Computed values

- germanium-I, Ge vacancy, at the measured lattice, charge -4, atom: Ge with 4 Ge at 2.50 to 3.09 Å, 2.0 Å from the defect: PBEsol ΔSCF on r²SCAN geometries (remark: such values missed their lab check; one k-point can split like atoms by about 0.3 eV; less sure, as charge may have moved towards the hole) Ge 2p core-level binding energy shift from the defect-free crystal -1.24 eV
- monoclinic ZrO2, space group P21/c, with Al on 6.25% and V on 6.25% of cation sites, 0 GPa, Zr28Al2V2O64 quasirandom supercell, single configuration: r²SCAN+rVV10 ρ 5.597 g/cc, effective polar-mode frequency 336 cm-1
- CNH adsorbed on Rh(111) precovered with 4.0 C per nm², 1.01 nm² cell: rev-vdW-DF2 shortest C–Rh bond length between adsorbate and surface 2.05 Å, internal C-N bond length of the adsorbate 1.23 Å, internal N-H bond length of the adsorbate 1.02 Å
- amorphous mixed oxide of indium, gallium and zinc in the atomic proportions 3:1:2, O atom (bonded to 1 In, 1 Ga and 2 Zn at 1.84 to 2.26 Å), defect-free quenched configuration #6: HSE06 on r²SCAN geometries (remark: such values missed their lab check; a learned potential made the glass; the sign means little, as η is near 1) C_Q(¹⁷O) 4.13 MHz
- the reaction CH2NHC* → CHNHC* + H* on Ni(111): optB88-vdW//rev-vdW-DF2 (remark: not checked against measurements) ΔrE for separately adsorbed species 0.20 eV
- one He atom on free-standing pristine monolayer 1H-TaS2, at the transition state for passing through: rev-vdW-DF2 separation from the middle plane of the host sheet 1.23 Å, q_Bader(He) -0.09 e, nearest-neighbor distance from guest He to sheet S 2.18 Å, nearest-neighbor distance from guest He to sheet Ta 2.30 Å, average in-plane displacement of the opening's nearest atoms away from the guest 0.11 Å, maximal single-atom displacement in the host sheet 0.29 Å
- zinc blende GaN with In on 33.3% of the cation sites, stress-free, one quasi-random Ga32In16N48 cell: r²SCAN+rVV10 ECN of Ga 4.0, mean interatomic distance from Ga to its bonded neighbors 1.959 Å, ECN of In 4.0, mean interatomic distance from In to its bonded neighbors 2.133 Å, ECN of N 3.8, mean interatomic distance from N to its bonded neighbors 1.999 Å
- gas-phase ligand exchange Ru(C2H5)Cp(CO)2 + SiH2Cl2 → RuCpCl(CO)2 + SiH2ClCH2CH3: ωB97M-V//ωB97X-D3(BJ) Eckart tunnelling factor κ at 100 °C for the highest TS 1, Eckart tunnelling factor κ at 200 °C for the highest TS 1, Eckart tunnelling factor κ at 300 °C for the highest TS 1, Eckart tunnelling factor κ at 400 °C for the highest TS 1
- Fe adatom on free-standing bicrystalline graphene with a pentagon-heptagon tilt boundary, θ = 21.8°: HSE06+rVV10 on r²SCAN+rVV10 geometries (remark: not checked against measurements) energy barrier for passing through the monolayer from the landing site 4.80 eV
- zinc-blende gallium(III) arsenide, C interstitial: r2SCAN (remark: this charge state isn't settled) closest carbon–arsenic distance, charge state 0 1.85 Å
- gas-phase dissociative electron attachment e⁻ + ZnMe2(OMe2) → ZnMe(OMe2) + CH3⁻: PBE0-D3(BJ)//ωB97X-D3(BJ) (remark: not checked against measurements) thermochemical reaction threshold ΔE(0 K) 3.16 eV
- CSL Σ3 asymmetric tilt grain boundary (55-1)/(117), common axis [1-10], in fcc iridium: r2SCAN (remark: not checked against measurements) work of separation 5.01 J/m^2
- bare Ru(0001) vs. methylated a-SiO2 as a SiOCH model (2.8 nm⁻² Si-CH3, 1.4 nm⁻² OH), initial uptake of bis(ethylcyclopentadienyl)ruthenium after the inhibitor iodoethane (100 Pa; a layer with a one-molecule gap in each cell wherever it stays), 10 Pa precursor partial pressure: transition-state theory on rev-vdW-DF2//r²SCAN+rVV10 (no better than guessing on published processes) (remark: this method missed its lab check on sticking probabilities; first steps on ideal surfaces, not a film's selectivity; one patch of a glass that a learned potential made; the limits are for a further step that takes 1 s or no time; the slab may have a lower form; this approach missed its lab check on selectivity; uptake on Ru(0001) may be too high; uptake on SiOCH may be too high) lower limit of the common logarithm of the Ru(0001)-to-SiOCH uptake-rate ratio at 150 °C 19.1, upper limit of the common logarithm of the uptake rate on Ru(0001) divided by that on SiOCH, 150 °C 22.0
- CHCCHCHC(ads) on the mixed Mo–Si termination of tetragonal MoSi2(110): rev-vdW-DF2 (remark: this method missed its lab check) ΔE_form (ref. CH4(g) and H2(g)) 5.02 eV
- pristine (110) facet of W, ordered monolayer of the sulfonic acid C12H26O3S (R-SO3H → RSO3* + ½ H2, R = dodecyl), Γ = 3.54 molecules nm⁻², 1/cell: rev-vdW-DF2 (remark: this kind of calculation missed its lab check; such changes were mostly too negative) coating-induced work function change -3.10 eV
- the aqueous cleavage of the Si-Si bond of SiH2-SiH2 in the ring SiH2(SiH2)3 (a cluster model of amorphous silicon) by F⁻, 3 further explicit waters, etchant at 1 mol/L, associative path: ωB97M-V/SMD//B3LYP-D4 (remark: this method missed its lab check; no saddle was found, so a constrained structure stands in for it) electronic energy of TS3 (Si–O bond formation) relative to separated reactants -24.8 kJ/mol
- single gas-phase pair of neutral Ni and Zn atoms, lowest-lying state found, measured from the free-atom dissociation limit: scalar-relativistic CCSD(T) (remark: not checked against measurements) two-body interaction energy at 1.3 Å separation 21.74 eV, two-body interaction energy at 1.4 Å separation 13.32 eV, two-body interaction energy at 1.5 Å separation 8.137 eV, two-body interaction energy at 1.6 Å separation 4.916 eV, two-body interaction energy at 1.8 Å separation 1.680 eV, two-body interaction energy at 2 Å separation 0.215 eV
- [VOF(OH)2] in water, tetrahedral, S = 0: ωB97M-V/SMD//B3LYP-D4 with no outer waters q_IAO(V) 1.56 e, F ligand charge (IAO) -0.51 e, ⟨q_IAO⟩ of the OH ligands -0.29 e, IAO atomic charge of the oxido ligand -0.48 e, most positive IAO partial charge among the hydrogen atoms 0.437 e
- amorphous mixed oxide of indium, gallium and zinc in the atomic proportions 4:1:1, O atom (of a hydroxyl; neighbours In at 2.13 Å (which has 5 O), In at 2.25 Å (6 O), In at 2.53 Å (6 O); H at 0.978 Å; 0.98 Å from the defect) at interstitial H (charge +1; as a hydroxyl; nearest metals In at 2.4 Å, In at 2.6 Å, In at 2.7 Å, Zn at 2.7 Å and In at 3.1 Å), spectrum broadened by 1 eV, photon energies calibrated using the experimental ZnO peak: r²SCAN with a full core hole (remark: such values missed their lab check; a learned potential made the glass) E_onset (O K-edge, σ = 0.25 Mb) 533.10 eV, center of gravity of the O K-edge absorption from 528 to 548 eV 539.20 eV, O K-edge XAS peak position (1st of 4 peaks) 535.0 eV, energy of the 2nd of 4 maxima in the oxygen K-edge X-ray absorption spectrum 538.4 eV, oxygen K-edge NEXAFS peak position (3rd peak out of 4) 541.7 eV, energy position of peak 4 of 4 in the O K-edge X-ray absorption near-edge structure 545.8 eV
- diamond (carbon), substitutional Te, net charge +2 e: HSE06 (remark: from a small supercell, whose images affect the defect strongly) Te–C distance to the 4 nearest C neighbors 1.86 Å, radial force constant kr between Te and each of its 4 nearest C neighbours 35.9 eV/Å²
- Mo3Al [Pm-3n], Cl migration by the interstitial mechanism, under 1 bar each of HCl and H2, as if the solution stayed dilute and no compound formed: PBEsol + harmonic transition-state theory on rescaled r²SCAN geometries and vibrations (remark: not checked against measurements) log10 permeability in atoms/(m·s) at 100 °C -81.5, log10 permeability in atoms/(m·s) at 400 °C -37.6, log10 permeability in atoms/(m·s) at 800 °C -17.1
- YAl3N4 (yttrium aluminum nitride) [Cm], As at the N position, ordered compound, not a random alloy, Wyckoff site 2a, 4 × Al at d_avg = 2.02 Å: HSE06 closest arsenic–nitrogen distance, charge state +4 2.00 Å, As displacement from the ideal lattice site, charge state +4 1.26 Å, closest arsenic–nitrogen distance, charge state +3 1.81 Å, As displacement from the ideal lattice site, charge state +3 0.24 Å, closest arsenic–nitrogen distance, charge state +2 1.89 Å, As displacement from the ideal lattice site, charge state +2 0.15 Å
- the reaction Cu(Me-amd)* → Cu* + Me-amd* on Cu(111), Me-amd: N,N'-dimethylacetamidinate: optB88-vdW//rev-vdW-DF2 (remark: the same calculation in rev-vdW-DF2 missed its lab check; the saddle has no imaginary mode on a rigid slab) forward activation barrier from the adsorbed reactant 0.13 eV, energy of the activated complex relative to the reactant in the gas phase -2.96 eV
- single Al atom on free-standing ML 1H-TaS2 with one empty S column, at its adsorption site: rev-vdW-DF2 (remark: the same calculation in r2SCAN+rVV10 missed its lab check) magnitude of z relative to the sheet midplane 2.04 Å